Simulation summary

Task: estimate the r²SCAN+rVV10 result for Al2 Ge1 Mg1 Sb4(103) in I-42m.
Answer: specific surface energy 0.72 J m⁻²

Q: What does DFT-r2SCAN give for ordered LiBa0.5Sr0.5P(01-11) in P-3m1 (remark: perhaps lowered by a distortion)?
A: The specific surface energy is 0.69 J m⁻².

Q: What does r²SCAN+rVV10 give for the (0001) surface of PbSbTeSeI in R-3m?
A: The specific surface energy is 0.12 J m⁻².

Q: What does DFT-r2SCAN give for La3 Nb8 O24(100) in C2/m?
A: The specific surface energy is 1.04 J m⁻².